DFT results

r2SCAN+rVV10 gives a wurtzite-phase AlN (0001) layer between two grounded Ni-terminated NiSi2 (001) contacts (8 cation planes thick, fluorite-type NiSi2 strained to fit the film, abrupt single-domain model, at the interface that the polarization points toward) (remark: not checked against measurements; an electrode reconstructed) an areal density of contacts between nitrogen in the film and nickel in the electrode of 4.0 per nm², a minimum distance between N in the film and Ni in the electrode of 2.20 Å, a mean interfacial bond length between film N and electrode Ni of 2.23 Å, an areal density of contacts between aluminum in the film and nickel in the electrode of 20.0 per nm², a minimum distance between Al in the film and Ni in the electrode of 2.34 Å and a mean interfacial bond length between film Al and electrode Ni of 2.55 Å.
r2SCAN+rVV10 gives a wurtzite AlN(0001) capacitor with short-circuited Ni(110) electrodes (8 cation planes thick, fcc Ni strained to fit the film, abrupt single-domain model, at the interface that the polarization points away from) (remark: not checked against measurements) an areal density of contacts between nitrogen in the film and nickel in the electrode of 13.5 per nm², a minimum distance between N in the film and Ni in the electrode of 1.89 Å, a mean interfacial bond length between film N and electrode Ni of 2.01 Å, an areal density of contacts between aluminum in the film and nickel in the electrode of 15.0 per nm², a minimum distance between Al in the film and Ni in the electrode of 2.47 Å and a mean interfacial bond length between film Al and electrode Ni of 2.69 Å.